We ran r2SCAN+rVV10 on one adsorbed Re atom on an Cu(110) substrate (remark: the adatom is metastable, as it's lower once it enters or rearranges the surface; functionals disagree on its spin) and found that its place-exchange energy with a surface atom is -0.714 eV.